## β-tellurium(VI) oxide, +3% uniaxial strain along [0001]
DFT (PBEsol) results
elastic strain energy: 6.053 meV per atom
uniaxial normal stress (compression negative): 5.778 GPa